Computed values

r2SCAN+rVV10 gives 78.8SiO₂·16.4B₂O₃·4.8Al₂O₃ glass (remark: a learned potential made the glass; the cells have voids) a mean Born charge (Al) of 2.64 e, a mean Born charge (B) of 2.18 e, a mean Born charge (O) of -1.58 e and a mean Born charge (Si) of 3.22 e.
r2SCAN+rVV10 predicts that Si₀.₇Y₀.₃O₁.₁₀₅N₀.₄₉₇ glass (remark: a learned potential made the glass) has a mean Born charge (N) of -2.30 e, a mean Born charge (O) of -1.98 e, a mean Born charge (Si) of 3.19 e and a mean Born charge (Y) of 3.68 e.
r2SCAN+rVV10 predicts that La₂₀Sc₂₀O₆₀ glass (remark: a learned potential made the glass) has a mean Born charge (La) of 4.12 e, a mean Born charge (O) of -2.58 e and a mean Born charge (Sc) of 3.63 e.
r2SCAN+rVV10 gives 67SnO₂·26ZnO·7WO₃ glass (remark: a learned potential made the glass) a mean Born charge (O) of -2.04 e, a mean Born charge (Sn) of 4.08 e, a mean Born charge (W) of 5.25 e and a mean Born charge (Zn) of 2.26 e.
r2SCAN+rVV10 gives Si₀.₆₈Al₀.₃₂O₀.₄₃₉N₀.₉₃₄ glass (remark: a learned potential made the glass) a mean Born charge (Al) of 2.77 e, a mean Born charge (N) of -2.34 e, a mean Born charge (O) of -2.00 e and a mean Born charge (Si) of 3.20 e.
r2SCAN+rVV10 predicts that 61.7SiO₂·14.2Li₂O·9.3Al₂O₃·14.8SrO glass (remark: a learned potential made the glass) has a mean Born charge (Al) of 2.64 e, a mean Born charge (Li) of 1.05 e, a mean Born charge (O) of -1.70 e, a mean Born charge (Si) of 3.07 e and a mean Born charge (Sr) of 2.40 e.
r2SCAN+rVV10 predicts that Ge₅Te₆₆Se₂₉ glass (remark: a learned potential made the glass) has a mean Born charge (Ge) of 2.68 e, a mean Born charge (Se) of -1.34 e and a mean Born charge (Te) of 0.39 e.
r2SCAN+rVV10 gives (SnO₂)₀.₈(ZnO)₀.₂ glass (remark: a learned potential made the glass) a mean Born charge (O) of -2.08 e, a mean Born charge (Sn) of 4.10 e and a mean Born charge (Zn) of 2.27 e.
r2SCAN+rVV10 gives amorphous Si29Ag8S63 (remark: a learned potential made the glass) a mean Born charge (Ag) of 0.92 e, a mean Born charge (S) of -1.29 e and a mean Born charge (Si) of 2.56 e.
r2SCAN+rVV10 predicts that 21.2Al₂O₃·8.5TiO₂·70.3TeO₂ glass (remark: a learned potential made the glass) has a mean Born charge (Al) of 3.10 e, a mean Born charge (O) of -2.03 e, a mean Born charge (Te) of 3.95 e and a mean Born charge (Ti) of 4.50 e.
r2SCAN+rVV10 predicts that Si₅₄H₄₆ glass (at.%, 1.951 g/cm3) (remark: a learned potential made the glass) has a mean Born charge (H) of -0.56 e and a mean Born charge (Si) of 0.48 e.
r2SCAN+rVV10 gives 33.3Al₂O₃·53.3MgO·13.3SiO₂ glass (remark: a learned potential made the glass) a mean Born charge (Al) of 2.63 e, a mean Born charge (Mg) of 2.01 e, a mean Born charge (O) of -1.80 e and a mean Born charge (Si) of 3.04 e.